Computed values

We ran ωB97X-D3(BJ) on gaseous WF4 (name: tungsten tetrafluoride) and found that its Hirshfeld atomic charge of W is 0.69 e and its Hirshfeld (stockholder) charge of each F atom is -0.17 e. We ran transition-state theory with Eckart tunneling on ωB97M-V//ωB97X-D3(BJ) (ωB97X-V for some structures) on the silyl-transfer reaction MoCl5 + SiH4 → Mo(SiH3)Cl4 + HCl in the gas phase (remark: not checked against measurements) and found that its log10 per-collision reaction probability (HPL, 100 °C) is -15.8, its log10 per-collision reaction probability (HPL, 200 °C) is -13.4, its log10 per-collision reaction probability (HPL, 300 °C) is -11.7 and its log10 per-collision reaction probability (HPL, 400 °C) is -10.5.